At the r2SCAN level, a neutral Pb vacancy in UPb2TeO8 [P21/c] (24-atom cell, from the pure elements) shows an E_form of 5.43 eV.

According to r2SCAN, neutral N_i in V3N2 [R-3c, rhombohedral] (40-atom cell, V-rich growth conditions) has an E_form of 2.24 eV.

At the r²SCAN+D3(BJ)-ATM level, neutral P_i in InGa3Al2P6 [C2, monoclinic] (36 atoms per supercell, pure elements as reference) (remark: doubtful: it includes the strain energy of another functional's geometry) shows an E_form of 3.13 eV.

According to PBEsol, a neutral Rb vacancy in RbKSe5 [Cm] (28-atom cell, from the pure elements) has an E_form of 2.71 eV.